Calculated properties

According to HSE06+D3, Sb4Se3Te3 (Cm) has a calculated band gap of 0.2 eV. Experimentally, Sb2Se1.5Te1.5 (alloy) has an optical gap of 0.09 eV (optical properties).

At the r2SCAN level, ZrNbCo4 (F-43m) shows a calculated band gap of 0.0 eV.